First-principles data

formula  space group  system  method  remark  result  lab value
K4NaCuSb2  #166  -  DFT-PBEsol  doubtful  directionally averaged hole effective mass (harmonic mean) 1.134 m_e  -
Bi3Sb3Se8S  -  two-dimensional (2D) nanosheet  PBE+D3(BJ)  -  directionally averaged hole effective mass (harmonic mean) 0.996 m_e  -
Ag4Br3Cl  #215  -  DFT-r2SCAN  -  directionally averaged hole effective mass (harmonic mean) 0.708 m_e; modulus of rigidity (Hill average) 1.99 GPa; polycrystalline Young's modulus (Hill) 5.86 GPa; highest Γ-point phonon frequency of the simulation cell 177.3 cm-1; mixing enthalpy with respect to F-43m AgBr and F-43m AgCl 0.908 meV atom⁻¹; Hill-averaged Poisson ratio 0.470  -
InGaS2  #160  two-dimensional (2D) nanosheet, 3 monolayers  revPBE+D3(BJ)  -  directionally averaged hole effective mass (harmonic mean) 3.190 m_e  -
InGa2Sb3  #8  -  DFT-r2SCAN  doubtful: the gap is so narrow that the bands may be inverted  directionally averaged hole effective mass (harmonic mean) 0.041 m_e  -
GeWO5  #8  -  DFT-r2SCAN  doubtful  directionally averaged hole effective mass (harmonic mean) 3.264 m_e  -
Al3Ga3As4P2  #8  -  WC  -  directionally averaged hole effective mass (harmonic mean) 0.206 m_e; mixing enthalpy with respect to Cm AlGaAs2 and Cm AlGaP2 11.45 meV atom⁻¹  -
TiSiO4  #216  -  r2SCAN+D3(BJ)-ATM  doubtful  directionally averaged hole effective mass (harmonic mean) 1.651 m_e  -
TaSbO4F2  I-42m  -  DFT-PBE  -  directionally averaged hole effective mass (harmonic mean) 3.750 m_e  -
Na5Li3O4  #215  -  DFT-PBEsol  doubtful  directionally averaged hole effective mass (harmonic mean) 1.498 m_e  -
K3NaTe2O6  P-3  -  DFT-PBEsol  -  directionally averaged hole effective mass (harmonic mean) 1.942 m_e; modulus of rigidity (Hill average) 16.85 GPa; polycrystalline Young's modulus (Hill) 41.97 GPa; stiffness matrix element C11 58.16 GPa; stiffness matrix element C12 25.34 GPa; stiffness matrix element C13 6.30 GPa  -
trigonal Se  -  -  PBE+D3(BJ)  -  directionally averaged hole effective mass (harmonic mean) 0.224 m_e  hole mass = 1.4 m_e (trigonal, density-of-states)